Computed values

Q: What does DFT-r2SCAN give for wurtzite AlN with Ca on 16.7% of the cation sites and Zr on 16.7% of the cation sites ((0001) film at +3% biaxial strain, one quasi-random Al32Ca8Zr8N48 cell) (remark: not checked against measurements)?
A: The longitudinal wave velocity along the c axis at constant electric displacement is 7.85 km s⁻¹.

Task: estimate the DFT-HSE06 result for wurtzite AlN with Zn on 33.3% of the cation sites and V on 16.7% of the cation sites (stress-free, one quasi-random Al24Zn16V8N48 cell).
Answer: longitudinal wave velocity along the c axis at constant electric displacement 7.99 km s⁻¹

Q: What does DFT (LDA) give for wurtzite Al0.67Sc0.33N:Zn (12.5% of cation sites) with compensating N vacancies (4.17% of N sites) (cell and ions relaxed to zero stress, single Al26Sc16Zn6N46 SQS cell)?
A: The longitudinal wave velocity along the c axis at constant electric displacement is 7.71 km s⁻¹.

Task: estimate the r²SCAN+rVV10 result for wurtzite ZnO with uncompensated vacancies on 4.17% of the O sites (stress-free, Zn48O46 cell) (remark: not checked against measurements).
Answer: longitudinal wave velocity along the c axis at constant electric displacement 6.17 km s⁻¹

Q: What does DFT-r2SCAN give for cation-deficient wurtzite AlN with 2.08% of cation sites vacant to compensate O on 6.25% of anion sites ((0001) film, biaxial misfit strain +2%, Al47N45O3 computational cell) (remark: not checked against measurements)?
A: The longitudinal wave velocity along the c axis at constant electric displacement is 10.48 km s⁻¹.

Task: estimate the DFT (LDA) result for wurtzite Al0.75Sc0.25N alloyed with La at 2.08% of the cation sites (cell and ions relaxed to zero stress, single Al35Sc12LaN48 SQS cell).
Answer: longitudinal wave velocity along the c axis at constant electric displacement 8.93 km s⁻¹

Task: estimate the r²SCAN+rVV10 result for wurtzite-structure AlN with 6.25% cation-site occupancy by zirconium and 2.08% charge-compensating metal-site vacancies ((0001) film, equibiaxial strain -1%, one SQS realization, cell contents Al44Zr3N48) (remark: not checked against measurements).
Answer: longitudinal wave velocity along the c axis at constant electric displacement 10.39 km s⁻¹

Q: What does DFT (LDA) give for wurtzite Al0.75Sc0.25N with 4.17% Ca on the cation sublattice and 4.17% O on the anion sublattice (cell and ions relaxed to zero stress, single Al34Sc12Ca2N46O2 SQS cell)?
A: The longitudinal wave velocity along the c axis at constant electric displacement is 8.87 km s⁻¹.

Q: What does DFT (LDA) give for wurtzite-structure AlN containing 4.17 at.% zinc and 4.17 at.% germanium relative to total cations (cell and ions relaxed to zero stress, single Al44Zn2Ge2N48 SQS cell)?
A: The longitudinal wave velocity along the c axis at constant electric displacement is 10.57 km s⁻¹.

Task: estimate the DFT-PBEsol result for wurtzite-structure AlN containing 16.7 at.% magnesium and 16.7 at.% hafnium relative to total cations ((0001) film, equibiaxial strain -1%, one SQS realization, cell contents Al32Mg8Hf8N48) (remark: not checked against measurements).
Answer: longitudinal wave velocity along the c axis at constant electric displacement 7.59 km s⁻¹

Task: estimate the DFT-HSE06 result for wurtzite ZnO with Li on 4.17% of the cation sites and In on 4.17% of the cation sites (stress-free, one quasi-random Zn44Li2In2O48 cell) (remark: not checked against measurements).
Answer: longitudinal wave velocity along the c axis at constant electric displacement 6.26 km s⁻¹

Q: What does DFT (LDA) give for wurtzite-structure GaN containing 16.7 at.% zinc and 16.7 at.% silicon relative to total cations (cell and ions relaxed to zero stress, single Ga32Zn8Si8N48 SQS cell) (remark: not checked against measurements)?
A: The longitudinal wave velocity along the c axis at constant electric displacement is 8.34 km s⁻¹.

Task: estimate the r²SCAN+rVV10 result for w-GaN ((0001) growth plane, -2% biaxial strain) (remark: not checked against measurements).
Answer: longitudinal wave velocity along the c axis at constant electric displacement 8.45 km s⁻¹

Task: estimate the DFT-PBEsol result for wurtzite AlN alloyed with Sc at 16.7% of the cation sites ((0001) film, equibiaxial strain -3%, one SQS realization, cell contents Al40Sc8N48) (remark: not checked against measurements).
Answer: longitudinal wave velocity along the c axis at constant electric displacement 10.27 km s⁻¹

Task: estimate the DFT-r2SCAN result for wurtzite AlN with Sb on 4.17% of the cation sites (stress-free, one quasi-random Al46Sb2N48 cell).
Answer: longitudinal wave velocity along the c axis at constant electric displacement 10.35 km s⁻¹

Task: estimate the DFT-PBEsol result for wurtzite-structure AlN containing 4.17 at.% beryllium and 4.17 at.% hafnium relative to total cations (cell and ions relaxed to zero stress, single Al44Be2Hf2N48 SQS cell).
Answer: longitudinal wave velocity along the c axis at constant electric displacement 9.86 km s⁻¹